MACE-MPA-0 (machine-learned potential) predicts that CuZnHgBSe4 [C2] (remark: doubtful: the cell and its end members may not have kept one structure) has a formation energy referenced to the I-4 phases of CuHg<sub>2</sub>BSe<sub>4</sub> and CuZn<sub>2</sub>BSe<sub>4</sub> of -7.936 meV/atom. mTASK gives a neutral Ge vacancy in HfGe2SiO8 [C2/m] (24-atom cell) a computed largest E<sub>g</sub> near the Fermi energy of 2.425 eV and a computed HOMO-LUMO gap of 1.463 eV. PBEsol gives an orthorhombic Hf<sub>3</sub>NbCN<sub>2</sub>(010) slab [Imm2] (6.8 Å thick) a work function Φ of 3.11 eV. HISS gives the (11-20) surface of LiBaP [P-6m2] (17.5 Å film) an electron affinity of 1.74 eV. HSE06 predicts that neutral Va<sub>Mo</sub> (next to 2 Mo and 6 W) in cubic ordered W<sub>0.375</sub>Mo<sub>0.625</sub> [Im-3m] (W-rich limit, 32-atom supercell) (remark: doubtful: it includes the strain energy of another functional's geometry) has a ΔE<sub>f</sub> of 4.04 eV. HSE06 gives LiAgHgSnS3Te [P1] a ΔH<sub>f</sub> of -0.51 eV per atom. BEEF-vdW predicts that the (100) surface of BaMgAu2Ga [I-4m2] (8.9 Å film) has a work function Φ of 3.38 eV. r²SCAN+SOC gives an orthorhombic titanium selenide TiSe(110) slab [Pnma] (4.5 Å thick) a density of states within about 0.2 eV of the Fermi energy of 1.048 states/eV per atom. PBEsol gives Hg substituting for In in a sheet of InSbSe3 (1 in 4) a substitutional energy of 1.17 eV. mTASK gives a rock-salt KBr(001) slab (19.7 Å thick) (remark: doubtful: the result may have an error that comes from the set-up or the analysis) a computed band gap E<sub>g</sub> of 6.51 eV. In the lab, bulk KBr (rock salt, Fm-3m) shows a band gap of 7.4 eV (mostly low-temperature values). HSE06 predicts that a (001)-cut slab of europium chromium oxide EuCrO<sub>3</sub> (about 8 Å thick, with sulfur in place of the outermost oxygen) has a computed band gap E<sub>g</sub> of 0.16 eV. r2SCAN gives neutral Va<sub>Pd</sub> (site 6 of 7) in orthorhombic Pt-Pd compound Pt<sub>3</sub>Pd<sub>13</sub> [Amm2] (simulation box of 32 atoms) a density of states within about 0.4 eV of the Fermi energy of 1.555 states/eV per atom. HSE06 predicts that orthorhombic ordered Sn<sub>1.5</sub>Si<sub>1.5</sub>N<sub>4</sub> [Imm2] has a computed band gap E<sub>g</sub> of 2.87 eV. r2SCAN predicts that Zr substituting for Nb in HfNbMn2 [P4/mmm] (1 in 8) has a substitutional energy of 0.41 eV. WC gives trigonal GeSi<sub>3</sub>C<sub>3</sub>Sn [P3m1] a density of states within about 0.4 eV of the Fermi energy of 0.129 states/eV per atom. HSE06 predicts that neutral Sn<sub>i</sub> in trigonal cesium tin chloride Cs<sub>2</sub>SnCl<sub>6</sub> [P-3m1] (simulation box of 27 atoms) has a largest displacement of a host atom of 0.599 Å. EAM (force field) predicts that rhombohedral Pt-Pd-Cu compound PtPd<sub>3</sub>Cu<sub>3</sub> [R-3] has a minimum optical phonon frequency ω<sub>min</sub> at the Γ point (imaginary modes negative) of 82.78 cm⁻¹. BEEF-vdW gives a monoclinic ThPo<sub>2</sub>Br<sub>2</sub>(001) slab [C2/m] (13.5 Å thick) (remark: doubtful: it includes the strain energy of another functional's geometry) a surface energy per unit area of 0.10 J/m2. PBEsol gives the (001) surface of NaCdAs [Pnma] (8.0 Å film) a surface energy per unit area of 0.50 J/m2. PBEsol predicts that neutral Va<sub>S</sub> (next to 3 Cr and 1 Cu) in cubic copper cobalt chromium sulfide CuCoCr<sub>4</sub>S<sub>8</sub> [F-43m] (relative to the pure elements, supercell of 28 atoms) (remark: doubtful) has a ΔE<sub>f</sub> of 2.72 eV. r2SCAN gives a trigonal ordered Hf<sub>0.5</sub>Zr<sub>0.5</sub>NbN<sub>2</sub>(11-20) slab [P3m1] (7.6 Å thick) an average nearest-neighbour interatomic distance of 2.126 Å, a distance between the top and bottom atomic planes of the slab of 6.239 Å and a shortest interatomic contact of 1.986 Å. r2SCAN predicts that orthorhombic Mg-Ga-Al compound Mg<sub>6</sub>Ga<sub>5</sub>Al [Immm] has a lattice constant a of 4.247 Å, a cell parameter along the b axis of 8.159 Å, a c of 12.79 Å, a density ρ of 3.908 g/cc, an average nearest-neighbour interatomic distance of 2.894 Å and a shortest interatomic contact of 2.868 Å. r²SCAN+rVV10 gives orthorhombic Sr-Mg-Ag compound SrMgAg [Fmmm] a density of states within about 0.4 eV of the Fermi energy of 0.571 states/eV per atom. r2SCAN predicts that a rhombohedral Sc-Pd-Ni-Zn compound Sc<sub>4</sub>PdNi<sub>2</sub>Zn(10-10) slab [R-3m] (5.2 Å thick) has a surface energy per unit area of 1.50 J/m2. PBEsol gives MgAl2GeO6 [C2/c] (remark: without LO-TO splitting) an ω<sub>max</sub>(Γ) of 859 cm⁻¹. BEEF-vdW predicts that a (101)-cut slab of platinum telluride PtTe (about 14 Å thick, with sulfur in place of the outermost tellurium) (remark: doubtful: the gap is so narrow that the bands may be crossed or inverted) has a computed E<sub>g</sub> (direct) of 0.535 eV. vdW-DF2 predicts that neutral Va<sub>Mo</sub> in hexagonal W-Mo-Ru compound WMo<sub>2</sub>Ru<sub>3</sub> [P-6m2] (relative to the pure elements, supercell of 54 atoms) (remark: doubtful: it includes the strain energy of another functional's geometry) has a ΔE<sub>f</sub> of 0.90 eV. LDA gives an orthorhombic ordered Ge<sub>0.5</sub>Si<sub>0.5</sub>C(100) slab [Ama2] (13.2 Å thick) a work function Φ of 4.89 eV. PET-OMat-S (machine-learned potential) gives a cubic thulium nickel antimonide TmNiSb(110) slab [F-43m] (4.4 Å thick) a surface energy per unit area of 1.16 J/m2. HSE06 predicts that neutral Va<sub>S</sub> (next to 1 Ta and 2 W) in a sheet of tantalum tungsten tin sulfide TaW<sub>2</sub>SnS<sub>8</sub> (simulation box of 36 atoms) has a work function Φ of 6.15 eV. rVV10 predicts that As substituting for S (site 2 of 5) in NbW2S5Te [Cm] (6.67% As) has a density of states within about 0.4 eV of the Fermi energy of 0.494 states/eV per atom. LDA predicts that monoclinic lithium titanium oxide Li<sub>2</sub>TiO<sub>3</sub> [C2/c] has a computed largest E<sub>g</sub> near the Fermi energy of 2.420 eV and a computed HOMO-LUMO gap of 2.420 eV.